First-principles data

Task: estimate the LDA result for neutral arsenic on the copper site (As$_{\mathrm{Cu}}$) in CsRb$_{3}$Cu$_{2}$As$_{2}$ (cesium rubidium copper arsenide) (Pm, no. 6) (32-atom cell).
Answer: calculated largest gap near E$_{F}$ 0.578 eV and calculated occupied-unoccupied gap 0.578 eV

Q: What does PBEsol give for a neutral vacancy on the chromium sublattice (V$_{\mathrm{Cr}}$) in CrPt$_{3}$ intermetallic (I4/mmm, no. 139) (32-atom cell, Cr-rich)?
A: The energy of formation is 2.13 eV.

Task: estimate the HSE06 result for a tellurium atom occupying a selenium lattice site (Te$_{\mathrm{Se}}$) in a sheet of TaSe$_{2}$ (tantalum selenide) (1 in 24).
Answer: WF 5.52 eV

Q: What does r²SCAN+D3(BJ) give for an aluminum atom occupying a silicon lattice site (Al$_{\mathrm{Si}}$) in SiBiSe$_{3}$ (R$\bar{3}$, no. 148) (1 in 6)?
A: The cell length a is 6.789 angstrom, the cell length c is 20.40 angstrom, the avg. dopant–NN distance (4 neighbors) is 2.397 angstrom and the relative change in volume per atom is -0.654 %.

Q: What does r2SCAN give for a (11$\bar{2}$0) slab of Zr$_{2}$Pd$_{3}$NiAl$_{2}$ intermetallic (P3m1, no. 156) (6.3 Å film)?
A: The calculated band gap is 0.00 eV.

Task: estimate the HSE06 result for AuIn$_{3}$ intermetallic (Pmmn, no. 59) (remark: doubtful).
Answer: N(E) within ~0.2 eV of E$_{F}$ 0.363 states/eV per atom

Task: estimate the PBEsol result for ZnHfO$_{3}$ (zinc hafnium oxide) (R3c, no. 161).
Answer: atomic volume 11.4 A^3/atom

Task: estimate the PBEsol+D3 result for an As(O) center (2-fold site) in F1 In1 O3 Se1 (P21/m) (sublattice concentration 1/12).
Answer: cell spin magnetic moment 1 μB and maximum site-projected spin moment 0.316 μB

Q: What does PBEsol give for LaNi$_{2}$GeSb (P4/nmm, no. 129)?
A: The lowest zone-centre optic mode frequency (negative when imaginary) is 34.78 cm⁻¹.

Task: estimate the PET-OMat-S (machine-learned potential) result for a molybdenum atom occupying an iron lattice site (Mo$_{\mathrm{Fe}}$) (next to 4 Fe, 3 Ni and 5 Pt) in Fe$_{5}$Pt$_{4}$Ni$_{4}$ intermetallic (P$\bar{1}$, no. 2) (1 in 10).
Answer: substitution energy E$_{sub}$ 0.22 eV

Task: estimate the MACE-MPA-0 (machine-learned potential) result for Ca$_{3}$Mg$_{3}$Pd$_{5}$AuGa$_{6}$ (P31m, no. 157) (middle pair).
Answer: defect pairing energy (negative when pairing is favourable) 0.029 eV

Task: estimate the LDA result for CuAgAl$_{2}$STe$_{3}$ (P1, no. 1).
Answer: conduction-band effective mass 0.14 m_0